Computed values

crystal & case & functional & remark & ⁶⁷Zn quadrupole coupling constant (C_Q) [MHz] \\
\hline
amorphous-phase InGaZnO4 & Zn atom (bonded to 4 O; to 5 O without the defect; 3.50 Å from the defect) at an O vacancy (charge 0; the missing O was bonded to 1 In, 1 Ga and 2 Zn; nearest metals Ga at 1.5 Å, Zn at 1.7 Å, In at 2.3 Å, Zn at 2.6 Å and Zn at 3.3 Å) & LAK on r2SCAN geometries & such values missed their lab check; a learned potential made the glass & -29.5 \\